PBE+D3(BJ) run on β-Br8Nb3, 2D slab, thickness 1 layer finished: work function = 4.37 eV